Computed values

vanadium dioxide (VO<sub>2</sub>), (100)-oriented slab, about 9 Å thick, with Se for the outermost O / LDA / work function 5.4 eV
TiS2 [P-3m1], sheet, 3 layers / PBE / work function 5.9 eV
rutile osmium dioxide(001) surface, 8.0 Å film / PW91 / work function 3.9 eV
alpha-titanium nitride iodide, freestanding sheet, 2 layers / PBE+D3(BJ) (remark: doubtful: the k-mesh, or the interpolation on it, may be too coarse) / work function 5.3 eV
NbMo(100) surface [Cmmm, no. 65], 4.8 Å film / PBE / work function 3.6 eV
AgCu<sub>2</sub>Sn(11-20) surface [P-6m2, no. 187], 8.1 Å film / rev-vdW-DF2 (remark: doubtful: the cells may differ in a second way, such as a distortion that only some of them made, so their differences needn't come from the stated change) / work function 4.1 eV
WSn<sub>2</sub>(0001) surface [P6<sub>2</sub>22, no. 180], 7.5 Å film / r2SCAN / work function 4.2 eV
4H-Ag [P63/mmc], (0001) surface, 7.2 Å film / PBE / work function 4.5 eV [experiment: Ag (phase not stated): work function = 4.26 eV (relatively uncertain, photoemission)]
aluminum (Al), (110)-oriented slab, about 7 Å thick, with In for the outermost Al / r2SCAN / work function 4.0 eV
PtNiGeSi(110) surface [P4mm, no. 99], 9.4 Å film / optB88-vdW / work function 4.9 eV
HfSnS<sub>2</sub>Se<sub>2</sub>, freestanding sheet / LDA (remark: doubtful) / work function 6.4 eV
Li<sub>5</sub>Al<sub>4</sub>(11-20) surface [P-3m1, no. 164], 8.9 Å film / PBE / work function 3.9 eV
PtSn4-type IrSn<sub>4</sub>(110) surface, 8.4 Å film / PBE / work function 4.2 eV
Nb2W [Fmmm], (001) surface, 20.6 Å film / PBE / work function 4.5 eV
FeCu3 [P4/mmm], (110) surface, 3.6 Å film / LDA / work function 4.5 eV
CoV2Se4 [C2/m], (010) surface, 6.7 Å film / PBEsol / work function 4.9 eV